{"formula": "ordered Zn0.5Cd0.5TiO3", "sg": "R3", "case": "superlattice with 2/2 periodicity", "xc": "hybrid DFT (HSE06)", "average volume per atom [Å³/atom]": 10.8}
{"formula": "BaSrCaIn2Sb4", "sg": "Cm", "case": "superlattice with 1/1 periodicity", "xc": "DFT-PBEsol", "average volume per atom [Å³/atom]": 31.8}
{"formula": "V2CGe MAX phase", "xc": "DFT-PBEsol", "average volume per atom [Å³/atom]": 11.5}
{"formula": "ordered CsAuTe0.5Se0.5", "sg": "Amm2", "case": "superlattice with 1/1 periodicity", "xc": "DFT (r2SCAN)", "average volume per atom [Å³/atom]": 40.1}
{"formula": "MgCdAt4", "sg": "P2221", "case": "4 + 4 superlattice", "xc": "PET-MAD-S 1.6 (machine-learned potential)", "remark": "doubtful: it relaxed to a cell whose proportions differ from the given one's by over 8%", "average volume per atom [Å³/atom]": 44.1}
{"formula": "TiSnSe4", "sg": "C2/m", "xc": "rev-vdW-DF2", "average volume per atom [Å³/atom]": 24.1}
{"formula": "LaYNi2Au", "sg": "Pmma", "case": "superlattice with 2/2 periodicity", "xc": "PET-OMat-S (machine-learned potential)", "average volume per atom [Å³/atom]": 20.5}
{"formula": "Cs2PdSb2", "sg": "Cmcm", "xc": "hybrid DFT (HSE06)", "average volume per atom [Å³/atom]": 40.4}